crystal & space group & method & energy offset between the first and second valence bands [eV] \\
\hline
SrCdAsF & P4/nmm & r2SCAN meta-GGA & 0.00 \\
Rb2PtBr4 & I4/mmm & r²SCAN+rVV10 & 0.00 \\
low-cristobalite aluminum orthophosphate & - & r2SCAN meta-GGA & 0.21 \\
Rb4SeS & P4/mmm & r²SCAN+rVV10 & 0.00 \\
CaAg2ZrF8 & Pmmm & r2SCAN meta-GGA & 0.01 \\
Na6Sr3P4S16 & R3m & r2SCAN meta-GGA & 0.00 \\
Cs2KIrF6 & Fm-3m & r2SCAN meta-GGA & 0.00 \\
Rb3PrSm2Te6 & C2/m & r²SCAN+rVV10 & 0.00 \\